Computed values

crystal	case	method	remark	log10 uptake rate on Mo(110) minus log10 uptake rate on SiO₂ at 250 °C	log10 uptake rate on Mo(110) minus log10 uptake rate on SiO₂ at 400 °C
clean Mo(110) vs. amorphous SiO₂ with 4.1 OH/nm²	initial uptake of MoCl5 after the inhibitor ethanol (100 Pa; a full layer wherever it stays), partial pressure of the precursor: 10 Pa	transition-state theory on rev-vdW-DF2//r2SCAN+rVV10 (no better than guessing on published processes)	this method missed its lab check on sticking probabilities; first steps on ideal surfaces, not a film's selectivity; one patch of a glass that a learned potential made; the slab has a lower form; this approach missed its lab check on selectivity; uptake on Mo(110) is rough	2.0	2.5